| crystal | symmetry | case | theory | remark | result |
|---|---|---|---|---|---|
| GaAl₃P₃Sb | Cm | -3% strain along [010], no Poisson relaxation | LDA | - | energy relative to the unstrained structure 9.112 meV atom⁻¹; uniaxial stress (tension positive) -4.570 GPa |
| c-Zr₃N₄ | - | (110) biaxial strain, ε∥ = +1%, ε⊥ = 0 | r²SCAN | - | energy relative to the unstrained structure 2.946 meV atom⁻¹; half-trace of the in-plane stress tensor (compression negative) 4.042 GPa |
| Ge₃Ga₃Sb₃SeS₂ | P31m | ε_[11-20] = -1%, uniaxial | rVV10 | - | energy relative to the unstrained structure 0.531 meV atom⁻¹; uniaxial stress (tension positive) -0.629 GPa |
| CdI2-type HfS₂ | - | ε_[11-20] = -1.5%, uniaxial | r2SCAN+D3(BJ) | - | energy relative to the unstrained structure 2.495 meV atom⁻¹; uniaxial stress (tension positive) -2.313 GPa |
| ordered Sn₀.₂₅Si₀.₃₇₅Ge₀.₃₇₅ | Pm | +2% strain along [001], no Poisson relaxation | r²SCAN | - | energy relative to the unstrained structure 4.274 meV atom⁻¹; uniaxial stress (tension positive) 2.720 GPa |
| Sr₂NiCuSb₂ | P-6m2 | ε_biax = -1.2% in the (0001) plane | MACE-MPA-0 (machine-learned potential) | - | energy relative to the unstrained structure 3.009 meV atom⁻¹; half-trace of the in-plane stress tensor (compression negative) -1.574 GPa |
| Li₅HF₄ | R-3m | (0001) biaxial strain, ε∥ = +3%, ε⊥ = 0 | r²SCAN | - | energy relative to the unstrained structure 7.391 meV atom⁻¹; half-trace of the in-plane stress tensor (compression negative) 4.633 GPa |
| rutile GeO₂ | P4₂/mnm | applied [001]–[100] shear of +5.4% | SOGGA | - | energy relative to the unstrained structure 12.23 meV atom⁻¹; shear stress 7.698 GPa |
| CuAg₂C₃N₃S₃ | Cm | ε_biax = +1.2% in the (001) plane | r²SCAN | - | energy relative to the unstrained structure 0.780 meV atom⁻¹; half-trace of the in-plane stress tensor (compression negative) 0.498 GPa |
| rock-salt CaSe | Fm-3m | ε_[111] = +0.5%, uniaxial | LDA | - | energy relative to the unstrained structure 0.137 meV atom⁻¹; uniaxial stress (tension positive) 0.376 GPa |
| B₂NP | Pmc2₁ | (001) biaxial strain, ε∥ = +3.6%, ε⊥ = 0 | rSCAN | - | energy relative to the unstrained structure 40.83 meV atom⁻¹; half-trace of the in-plane stress tensor (compression negative) 19.71 GPa |
| PtPd2 | Cmcm | -3% uniaxial strain along [001] | EAM (force field) | - | energy relative to the unstrained structure 4.764 meV atom⁻¹; uniaxial stress (tension positive) -3.305 GPa |
| Ge2SSe3 | Cm | -3.6% biaxial strain in the (001) plane, other dimensions held | r2SCAN+D3(BJ) | doubtful | energy relative to the unstrained structure 16.37 meV atom⁻¹ |
| Ca₃ZnO₄ | Cmmm | -2.4% strain along [001], no Poisson relaxation | rigid-ion Morse (force field) | - | energy relative to the unstrained structure 4.570 meV atom⁻¹; uniaxial stress (tension positive) -5.004 GPa |
| GeBi₂Te₄ | R-3m | -3.6% strain along [1-100], no Poisson relaxation | rVV10 | - | energy relative to the unstrained structure 10.71 meV atom⁻¹; uniaxial stress (tension positive) -2.918 GPa |
| NaSr₂LaSe₄ | P2/m | ε_biax = -0.5% in the (001) plane | r²SCAN | - | energy relative to the unstrained structure 0.353 meV atom⁻¹; half-trace of the in-plane stress tensor (compression negative) -0.390 GPa |